With r2SCAN, we obtain for C1 Hf2 Na1 O2 (No. 164) a magnetic moment per atom of 0.00 μB per atom.
Calculations on Ge1 Ni2 Si1 Sr1 (No. 107) with PBEsol yield a magnetic moment per atom of 0.00 μB per atom.